| crystal | symmetry | method | plasma energy ħω_p [eV] | square root of the mean-square Fermi velocity [×10⁵ m/s] | product of electrical resistivity ρ and carrier mean free path λ [×10⁻¹⁶ Ω m²] | minimum unscreened plasma frequency [eV] | maximum plasma energy ħω_p [eV] | electrical resistivity times electron mean free path (ρ·λ) for transport along the best axis [×10⁻¹⁶ Ω m²] |
|---|---|---|---|---|---|---|---|---|
| intermetallic La<sub>2</sub>RhAuGa | P2<sub>1</sub>/m | r2SCAN | 2.93 | 3.24 | 20.0 | 2.42 | 3.35 | 16.3 |
| SnSb2Te3 | P-3m1 | r²SCAN+rVV10 | 2.80 | 4.34 | 29.1 | 2.40 | 2.98 | 25.9 |
| intermetallic Ni<sub>12</sub>Zn<sub>3</sub>Al | P4/mmm | r2SCAN | 4.65 | 3.84 | 10.3 | 4.31 | 4.81 | 9.50 |
| Pt<sub>8</sub>Si<sub>2</sub>B | C2/m | r2SCAN | 5.83 | 7.65 | 11.7 | 5.79 | 5.86 | 11.5 |
| intermetallic MgZrAu<sub>4</sub> | C2/m | r2SCAN | 4.34 | 6.09 | 17.2 | 3.54 | 4.82 | 13.6 |
| Sr4Pd4Si3 | C2/c | r2SCAN | 2.23 | 3.30 | 35.9 | 1.80 | 2.90 | 23.3 |
| LaCu2Zn5 | Immm | r2SCAN | 5.48 | 6.48 | 11.2 | 4.39 | 6.28 | 8.24 |
| Nd<sub>2</sub>AuP<sub>2</sub>O | C2/m | r2SCAN | 1.13 | 3.84 | 159 | 0.69 | 1.34 | 118 |
| CaMg2Pt2 | P4/mbm | r2SCAN | 5.10 | 7.28 | 15.3 | 4.02 | 5.56 | 13.4 |
| strontium gold germanide SrAuGe<sub>3</sub> | I4mm | r2SCAN | 5.03 | 9.10 | 19.6 | 2.45 | 5.91 | 14.7 |
| intermetallic Yb<sub>2</sub>Tl | Pnma | r2SCAN | 1.54 | 1.38 | 32.2 | 1.27 | 1.93 | 21.1 |
| intermetallic Au<sub>5</sub>ZnAl<sub>2</sub> | C2/c | r2SCAN | 5.08 | 7.51 | 15.6 | 4.74 | 5.63 | 13.6 |
| intermetallic YScZn<sub>2</sub>Sn<sub>2</sub> | P6<sub>3</sub>/mmc | r2SCAN | 2.30 | 5.24 | 50.0 | 1.71 | 2.54 | 41.3 |
| intermetallic CuAl | P2<sub>1</sub>/m | r2SCAN | 6.08 | 9.56 | 13.5 | 5.56 | 6.37 | 12.7 |
| intermetallic NiBi<sub>2</sub> | Pnma | r²SCAN+rVV10 | 3.95 | 5.58 | 18.5 | 2.97 | 4.43 | 14.9 |
| BaPt3Ga2 | P6/mmm | r2SCAN | 5.31 | 8.77 | 16.9 | 3.15 | 8.04 | 8.22 |
| CsCd2F6 | P-31m | r2SCAN | 0.34 | 0.47 | 217 | 0.11 | 0.41 | 150 |
| tantalum ruthenium telluride TaRuTe<sub>4</sub> | Pmn2<sub>1</sub> | r²SCAN+rVV10 | 1.74 | 2.51 | 46.0 | 0.96 | 2.66 | 20.8 |
| calcium palladium antimonide CaPd<sub>2</sub>Sb | Pnma | r2SCAN | 2.43 | 3.97 | 36.0 | 1.87 | 3.04 | 25.1 |
| BaIn3Ge | I4mm | r2SCAN | 4.12 | 8.99 | 28.5 | 1.75 | 4.89 | 21.0 |
| intermetallic SrLaY<sub>2</sub>Ru | P4/mmm | r2SCAN | 2.52 | 3.53 | 29.3 | 2.27 | 2.95 | 21.1 |
| palladium copper germanide Pd<sub>5</sub>CuGe | C2/c | r2SCAN | 3.90 | 4.88 | 17.0 | 3.33 | 4.37 | 15.0 |
| erbium ruthenium germanide ErRuGe | Pnma | r2SCAN | 3.07 | 2.91 | 16.4 | 2.20 | 3.82 | 11.5 |
| tantalum vanadium boride TaV<sub>2</sub>B<sub>6</sub> | P6/mmm | r2SCAN | 5.91 | 5.22 | 7.79 | 5.43 | 6.77 | 6.16 |